Task: estimate the r2SCAN+rVV10 result for Sr2I3Br (space group Pmc21, orthorhombic).
Answer: volume 40.1 Å³ per atom

Task: estimate the a learned potential, harmonic, on a structure that the potential relaxed and DFT didn't result for BiK3O4 (space group Pmn21, orthorhombic).
Answer: lowest optical phonon at Γ (negative if imaginary) by a learned potential 42 cm⁻¹, highest phonon at Γ without the LO shift by a learned potential 645 cm⁻¹, lowest phonon among the waves that double the cell (negative if imaginary) by a learned potential 19 cm⁻¹, most imaginary phonon (negative, or 0 if there is none) by a learned potential 0 cm⁻¹, top of the phonon spectrum by a learned potential 658 cm⁻¹ and mean phonon frequency by a learned potential 239 cm⁻¹

Q: What does GGA-PBEsol give for ThGeSe (space group I4/mmm, tetragonal)?
A: The resistivity at 300 K is 28.0 μΩ cm.

Q: What does r²SCAN give for ZnNa2PCl (space group P63/mmc, hexagonal)?
A: The energy of formation is -1.16 eV per atom.